Simulation summary

## Ti2Al5 (R-3m), neutral O interstitial, 28-atom cell
GGA-PBEsol results
density of states N(E) averaged over approximately EF ± 0.4 eV: 0.649 states/eV per atom

## ordered P2S1.5Se1.5 (Cm)
vdW-DF-C09 results
density of states N(E) averaged over approximately EF ± 0.4 eV: 0.117 states/eV per atom